First-principles data

Task: estimate the r²SCAN result for a (100) slab of BaCdBiF (P4/nmm, #129) (9.3 Å thick layer).
Answer: surface energy σ 0.50 J m-2

Q: What does PET-OMAD-S (machine-learned potential) give for a (11-20) slab of Nb4InB2P (P-6m2, #187) (6.5 Å thick layer)?
A: The surface energy σ is 2.66 J m-2.

Q: What does r²SCAN+SOC give for the (110) surface of BaCuBi (I41md) (8.3 Å film) (remark: doubtful: it includes the strain energy of another functional's geometry)?
A: The surface energy σ is 0.52 J m-2.

Task: estimate the GGA-PBEsol result for the (11-20) surface of IrSb (P63/mmc) (6.0 Å film).
Answer: surface energy σ 1.37 J m-2

Q: What does r²SCAN+D3(BJ)-ATM give for the (001) surface of CsAu2F7 (C2/c) (12.6 Å film)?
A: The surface energy σ is 0.17 J m-2.

Q: What does GGA-PBEsol give for a (100) slab of MoNi8 (I4/mmm, #139) (7.4 Å thick layer)?
A: The surface energy σ is 2.73 J m-2.

Task: estimate the GGA-PBEsol result for a (110) slab of ordered Ba0.8Sr0.2Zn (P4/mmm, #123) (8.4 Å thick layer).
Answer: surface energy σ 0.53 J m-2

Task: estimate the EAM (force field) result for a (110) slab of AgCuAl3 (I4mm, #107) (7.9 Å thick layer).
Answer: surface energy σ 1.12 J m-2